Calculated properties

HZO (#7), substitutional Zn impurity at the Hf site, net spin 0 μB at charge 0 and 1 μB at charge -1 by r2SCAN (remark: one charge is never the lowest (negative U); one vibration describes it poorly; from an extrapolated curve; such values missed their lab check) -> Huang-Rhys parameter for charge state 0, from the relaxed geometry of charge state -1 26, Huang-Rhys parameter for charge state -1, from the relaxed geometry of charge state 0 140
3C-SiC (F-43m) containing 3.0×10²¹ cm⁻³ of substitutional S_Si (6.25% of the Si sublattice), periodic array of neutral dopants, at the undoped r2SCAN lattice, site symmetry 3m, no spin-orbit coupling by TASK on r2SCAN geometries (remark: not checked against measurements; another form is close in energy, and other methods may prefer it; one dopant per cell can't show mixed charge states) -> number of delocalized host-band carriers per dopant atom 0.00
gas-phase insertion TaH3Cp2 + SiF2 → TaH2(SiHF2)Cp2 by PBE0-D3(BJ)//ωB97X-D3(BJ) (remark: the same calculation in ωB97M-V missed its lab check on transition metals' reaction enthalpies) -> heat of reaction ΔH at 298 K -216.7 kJ/mol
C2/m β-Ga2O3 with 4.17% P-for-Ga substitution (1.6×10²¹ dopants per cm³), periodic array of neutral dopants, site beside 4 O, at the undoped r2SCAN lattice, site symmetry m, no spin-orbit coupling by HSE06 on r2SCAN geometries (remark: not checked against measurements; another form is close in energy, and other methods may prefer it; the conduction band edge is ill-defined) -> energy of the lowest split conduction-band-edge level in the doped crystal relative to the undoped edge -1.614 eV, spectral weight (split conduction band edge, lowest level) 29 %, shift of the second-lowest split CBM level upon doping 0.416 eV, spectral weight of the second-lowest level of the split conduction band edge 68 %
Cl adsorbed on free-standing single-layer SnO by dielectric-dependent range-separated hybrid r2SCAN (remark: such values missed their lab check) -> ε(+/-) − E_v 2.48 eV, E_c − ε(+/-) 3.14 eV, vacuum-aligned ε(+1/-1) -4.58 eV
amorphous InGaZnO4 with an amorphous Al2O3 overlayer, O atom (bonded to 3 Al at 1.77 to 1.88 Å; 4.1 Å from the defect's centre; 3.7 Å into the amorphous Al2O3 from the interface) at an O vacancy with added 2 F (charge 0; 2.4 Å into the amorphous Al2O3 from the interface) in a stack by HSE06 ΔSCF (remark: atoms' shifts narrowly missed their lab check; one small model of the interface) -> O 1s BE shift vs. the same atom without the defect 0.51 eV
low quartz (silicon dioxide), substitutional Sn impurity at the Si site complexed with a substitutional Al impurity at the Si site, net spin 1 μB at charge 0 and 0 μB at charge -1 by r2SCAN (remark: the pair isn't bound at some charges; from an extrapolated curve; such values missed their lab check) -> reorganization energy in charge state 0, from the optimized geometry of charge state -1 0.64 eV, Huang-Rhys parameter for charge state 0, from the relaxed geometry of charge state -1 15
Rh(hfac)(CO)2 adsorbed on Rh(111) precovered with 5.7 CO per nm², 1.57 nm² cell, hfac: hexafluoroacetylacetonate by rev-vdW-DF2 (remark: this method missed its lab check on clean surfaces) -> surface binding energy of the adsorbate, E_b (negative if bound) -2.46 eV, coverage-induced change in adsorption energy from the clean surface (positive if weaker) 0.92 eV
AlN(10-10) with NH2 and H coadsorbed one per site on all first-layer Al and N atoms respectively, band of the scissor of NH2 bonded to Hf (mixed with the scissor of NH2 bonded to Al; 3 modes per cell) at the reacting site before the step N-H* + N-Hf(NH2)3* → (N)2Hf(NH2)2* + NH3 (earlier: HfCl4 binds at N-H and loses Cl as HCl, then NH3 replaces the grafted group's Cl with NH2, releasing HCl (three times)), 0.9 nm² cell by r2SCAN+rVV10 -> portion of the band attributable to the stated motion 64 %
orthorhombic titanium disilicide (#63), substitutional Be impurity at the Si site, the lowest of the inequivalent sites, rich limits set by the pure elements or spontaneous vacancies, ignoring other compounds by r2SCAN (remark: not checked against measurements) -> dissolution energy of Be from bulk Be (Ti-rich) -0.84 eV, dissolution energy of Be from bulk Be (Si-rich) -0.13 eV
interstitial H near the interfaces of the Hf0.5Zr0.5O2/SiO2 stack on Si(001), 0.7 Å into the amorphous SiO2 from interface 2, the first interface of SiO2 with Hf0.5Zr0.5O2, bonded to 1 O at charge +1, bonded to 1 Hf + 1 Zr at charge -1, Fermi level at the VBM of Si, against H2 molecules by r2SCAN (remark: one site in one model; the H stays a proton, with its electrons on the stack's own atoms; not checked against measurements) -> ΔE_f, charge state 0 1.30 eV
hydroxylated m-HfO2(-111) with terminal and bridging OH coverages of 2.3 and 2.3 nm⁻², surface Hf atom (bonded to 6 O, and to O of the adsorbate; 1.8 Å below the adsorbate-free surface's top heavy atom; one of 2 alike) beside reacted 2,2,6,6-tetramethyl-3,5-heptanedione (enol) (split into C11H19O2 (on Hf) and H (on O)), coverage 0.57 per nm² by r2SCAN ΔSCF on r2SCAN+rVV10 geometries (remark: its lab check passed, but had no case like this; other products may be lower; less sure for a transition metal in a compound) -> binding energy offset of the hafnium 4f7/2 photoemission peak from the substrate's own peak 0.12 eV, initial-state contribution to the Hf 4f7/2 core-level shift relative to the substrate peak 0.10 eV, Hf 4f7/2 XPS shift due to final-state effects, measured from the substrate's own peak 0.02 eV
perovskite (BaTiO3)_8 cell with 1 O missing and Mg occupying 1 of the Ti positions, lowest arrangement found, stress-free, space group Cm, pseudocubic axes a ≤ b ≤ c by LDA (remark: not checked against measurements) -> a-axis lattice constant 3.940 Å, cell length b 3.940 Å, lattice constant c 3.979 Å, V per formula unit 61.78 Å^3, average bond angle at anions shared by neighboring octahedra 174.0 deg
CuI + SiCl4 → CuCl + SiCl3I TS (ligand exchange, gas phase), singlet path by ωB97X-D3(BJ) -> distance between the Si and I atoms of the bond being made 3.30 Å, Si–I Mayer bond order (forming bond) 0.20
alpha-Al2O3 (R-3c), Si on Al's site next to interstitial H, net spin 1 μB at charge +1 and 0 μB at charge 0, in a metastable form at charge +1 by HISS (remark: one charge is never the lowest (negative U); such values missed their lab check) -> photoluminescence linewidth at 0 K for recombination of a conduction-band electron with the defect in charge state +1 1.09 eV, emission FWHM at 0 K for hole capture in charge state 0 0.91 eV
disilicon dinitride oxide, N primary knock-on atom (PKA), sinoite structure, axes c < b < a, bonded to 3 Si, 200-atom cell at 0 K, kicked along [0.24 -0.08 -1], 35° from pointing at a bonded neighbour, on a line that passes 1.0 Å from the Si atom 1.4 Å ahead by r2SCAN molecular dynamics -> peak kinetic energy of the most energetic secondary recoil for a primary recoil of 24.8 eV 3.9 eV
α-PbO2-type TiO2 with 1 La for Ti and 1 Cl for O in 16 formula units, lowest arrangement found, stress-free by LDA (remark: the same calculation in r2SCAN+rVV10 missed its lab check; the rutile cell can't hold a distortion that may lower it; the α-PbO2-type cell is partly reconstructed; these methods wrongly put other TiO2 phases below rutile; the α-PbO2-type cell's phonons weren't tested) -> energy difference ΔE relative to the rutile structure -47.2 meV per formula unit
gas-phase dissociative ionization e⁻ + FeCpMe(CO)2 → FeMe(CO)2⁺ + Cp + 2 e⁻ by ωB97M-V//ωB97X-D3(BJ) (remark: not checked against measurements; a ground state's spin is unsure) -> thermochemical reaction threshold ΔE(0 K) 10.43 eV
H-covered 4H-SiC(11-20), reaction Al(CH3)3(g) + H* → Al(CH3)2* + CH4(g) (exchange with a surface group; the two bonds swap partners) at a surface Si atom, 1.07 nm² cell by rev-vdW-DF2//r2SCAN+rVV10 (remark: not checked against measurements) -> adsorption energy prior to reaction (negative values indicate binding) -0.63 eV, energy of the separated products relative to the separated reactants -0.25 eV, reaction energy from isolated reactants to adsorbed products (before desorption) -0.42 eV, E_des of the gas-phase product 0.17 eV
breaking of the Si-N bond by OH⁻(aq) in SiN_x modeled as the cluster Si(OH)3-NHSi(NH2)3, 3 further explicit waters, etchant at 1 mol/L, associative path by PBE0-D3(BJ)/SMD//B3LYP-D4 (remark: this method missed its lab check) -> free energy of the pre-reaction complex with respect to the isolated reactants at 25 °C 0.3 kJ/mol, ΔG_TS1 relative to the sum of the isolated reactants (Si–O bond making, T = 25 °C) 47.5 kJ/mol, free-energy difference at 25 °C (first intermediate, an adduct, minus separated reactants) 27.3 kJ/mol, Gibbs free energy of the second transition state (H transfer) relative to the separated reactants at 25 °C 53.6 kJ/mol, G(INT2, adduct) − G(separated reactants) at 25 °C 37.6 kJ/mol, relative Gibbs energy of TS3 (Si-N scission and H transfer, 25 °C, separated reactants = 0) 40.6 kJ/mol
gas-phase dissociative electron attachment e⁻ + BMe2(OPh) → BMe2 + OPh⁻ by CCSD(T)//ωB97X-D3(BJ) (remark: not checked against measurements) -> thermochemical reaction threshold ΔE(0 K) 2.86 eV
rhombohedral YOF (R-3m), Ir on Y's site by DD-RSH-CAM (remark: the carriers may be the host's own; a charge may not be stable; a further charge may be stable) -> most positive thermodynamically stable charge state 4 e
gas-phase oxidative addition of GeH4 at Pt(CH3)2(cod) to form PtH(GeH3)(CH3)2(cod), cod: 1,5-cyclooctadiene by ωB97X-D3(BJ) -> Pt Hirshfeld charge (first reactant) 0.36 e, internuclear distance of the reacting Ge–H bond in the second reactant 1.53 Å, MBO of the reacting Ge–H bond in reactant 2 0.96, Ge Hirshfeld charge (reactant 2) 0.24 e
amorphous AlOF, ligand transfer F* + SOCl2 → Cl* + SOFCl, which hands Cl to a top Al atom (originally bonded to 4 F and 2 O), 1.39 nm² cell by HSE06-D3(BJ)//r2SCAN+rVV10 (remark: r2SCAN+rVV10 missed its lab check on barriers; a higher saddle may lie on the way; a lower path may exist; includes a rearrangement after desorption; one site of one small amorphous model; the barrier may be largely the molecule's release from another site; the starting site has a lower form) -> maximum energy climb along the path through desorption, from any state to a later one 1.61 eV